Computed values

PET-MAD-S 1.6 (machine-learned potential) run on Mg6AlB3S12 [Pm] finished: V/N = 19.0 Å3/atom